Calculated properties

When a Mn adatom on Os(0001) is calculated with r²SCAN+rVV10, the distance to the closest Os atom at the transition state for the easiest surface hop is 2.51 Å, the height h at the TS of the most favorable hop, above the top atom of the clean surface is 2.07 Å, the q$_{Bader}$ at the saddle point of the easiest hop is 0.69 e and the magnitude of the Hirshfeld atomic spin population N↑ − N↓ of the adatom at the easiest hop's saddle point is 4.45 μB.